Computed values

[rev-vdW-DF2//r2SCAN+rVV10] Sn(NMe2)4 adsorbed on amorphous SiO2 with 4.1 OH per nm², undissociated, 0.69 molecules/nm² (remark: the same calculation in r2SCAN+rVV10 missed its lab check; one small patch, and a learned potential made the glass; the surface is metastable, as it has a lower form; at best metastable, as a reacted form is lower in r2SCAN+rVV10): Ead (negative values indicate attraction to the surface) = -1.53 eV
[rev-vdW-DF2] HF adsorption complex on clean Co(0001), undissociated, 1.19 molecules/nm² (remark: the same calculation in r2SCAN+rVV10 missed its lab check): Ead (negative values indicate attraction to the surface) = -0.16 eV